According to GGA-PBEsol, Y-doped wurtzite Al0.75Sc0.25N with Y on 8.33% of cation sites ((0001) epitaxial film, biaxial strain of +3%, alloy modelled by one Al32Sc12Y4N48 SQS, spatially uniform P reversal passing through hexagonal BN-like layers) has a P_sp (half the switching charge along c) of 83.4 μC cm⁻².
At the GGA-PBEsol level, Sc-doped wurtzite AlN with Sc on 27.1% of cation sites ((0001) epitaxial film, biaxial strain of +1%, alloy modelled by one Al35Sc13N48 SQS, spatially uniform P reversal passing through hexagonal BN-like layers) shows a P_sp (half the switching charge along c) of 107.7 μC cm⁻².
According to DFT-LDA, ZnO in the B4 (wurtzite) structure (stress-free, uniform polarization reversal through the layered hexagonal structure) has a P_sp (half the switching charge along c) of 88.3 μC cm⁻².
At the r²SCAN level, Sc-doped wurtzite GaN with Sc on 16.7% of cation sites ((0001) epitaxial film, biaxial strain of +1%, alloy modelled by one Ga40Sc8N48 SQS, spatially uniform P reversal passing through hexagonal BN-like layers) shows a P_sp (half the switching charge along c) of 121.5 μC cm⁻².
At the r2SCAN+rVV10 level, wurtzite Al0.67Sc0.33N with Y on 8.33% of the cation sites (stress-free, one quasi-random Al28Sc16Y4N48 cell, uniform polarization reversal through the layered hexagonal structure) shows a P_sp (half the switching charge along c) of 101.2 μC cm⁻², a mean anion displacement between the two polarization states, relative to the cations of 1.003 Å and a Z* of an anion averaged over its travel of -3.03 e.
According to r²SCAN, Y-doped wurtzite AlN with Y on 16.7% of cation sites (fully relaxed, one Al40Y8N48 SQS, uniform switching through the layered hexagonal (P6_3/mmc) structure) has a P_sp (half the switching charge along c) of 119.9 μC cm⁻².
At the r2SCAN+rVV10 level, wurtzite ZnO with Mg on 50% of the cation sites ((0001) film at +2% biaxial strain, one quasi-random Zn24Mg24O48 cell, uniform polarization reversal through the layered hexagonal structure) shows a P_sp (half the switching charge along c) of 70.1 μC cm⁻², a mean anion displacement between the two polarization states, relative to the cations of 1.011 Å and a Z* of an anion averaged over its travel of -2.05 e.
According to r²SCAN, wurtzite GaN with Zn on 18.8% of the cation sites and compensating vacancies on 6.25% of the N sites (fully relaxed, one Ga39Zn9N45 SQS, uniform switching through the layered hexagonal (P6_3/mmc) structure) has a P_sp (half the switching charge along c) of 118.9 μC cm⁻².
At the DFT-LDA level, Ga-doped wurtzite Al0.75Sc0.25N with Ga on 8.33% of cation sites ((0001) epitaxial film, biaxial strain of -1%, alloy modelled by one Al32Sc12Ga4N48 SQS, spatially uniform P reversal passing through hexagonal BN-like layers) shows a P_sp (half the switching charge along c) of 124.8 μC cm⁻².
According to GGA-PBEsol, B-doped wurtzite Al0.75Sc0.25N with B on 8.33% of cation sites ((0001) epitaxial film, biaxial strain of -2%, alloy modelled by one Al32Sc12B4N48 SQS, spatially uniform P reversal passing through hexagonal BN-like layers) has a P_sp (half the switching charge along c) of 130.2 μC cm⁻².
According to DFT-LDA, Al-doped wurtzite Ga0.75Sc0.25N with Al on 33.3% of cation sites (fully relaxed, one Ga20Al16Sc12N48 SQS, uniform switching through the layered hexagonal (P6_3/mmc) structure) has a P_sp (half the switching charge along c) of 121.5 μC cm⁻².
At the r²SCAN level, wurtzite Al0.75Sc0.25N with Y on 8.33% of the cation sites (stress-free, one quasi-random Al32Sc12Y4N48 cell, uniform polarization reversal through the layered hexagonal structure) shows a P_sp (half the switching charge along c) of 109.2 μC cm⁻².
According to DFT-LDA, Gd-doped wurtzite Al0.83Sc0.17N with Gd on 2.08% of cation sites (fully relaxed, one Al39Sc8GdN48 SQS, uniform switching through the layered hexagonal (P6_3/mmc) structure) has a P_sp (half the switching charge along c) of 123.1 μC cm⁻².
At the DFT-LDA level, Sc-doped wurtzite GaN with Sc on 25% of cation sites ((0001) epitaxial film, biaxial strain of 0%, alloy modelled by one Ga36Sc12N48 SQS, spatially uniform P reversal passing through hexagonal BN-like layers) shows a P_sp (half the switching charge along c) of 123.6 μC cm⁻².
According to r²SCAN, Y-doped wurtzite GaN with Y on 25% of cation sites (fully relaxed, one Ga36Y12N48 SQS, uniform switching through the layered hexagonal (P6_3/mmc) structure) has a P_sp (half the switching charge along c) of 112.7 μC cm⁻².
According to DFT-LDA, polar orthorhombic (Pca21) ZrO2 ((111) film at +3% biaxial strain, uniform polarization reversal with the polar and spacer layers swapping roles) (remark: not checked against measurements) has a P_sp (half the switching charge along c) of 47.1 μC cm⁻².